Simulation summary

Within r2SCAN, monoclinic MgSb$_4$O$_9$ (P2/c) is found to have a mean linear thermal expansion at 300 K in the full quasi-harmonic approximation by r2SCAN of 6.1 10⁻⁶/K, a share of the positive part of the expansion at 300 K that modes with a negative Grüneisen parameter cancel, by r2SCAN of 6 %, a lowest thermal expansion in any direction at 300 K by r2SCAN of -3.1 10⁻⁶/K and a highest thermal expansion in any direction at 300 K by r2SCAN of 12.5 10⁻⁶/K.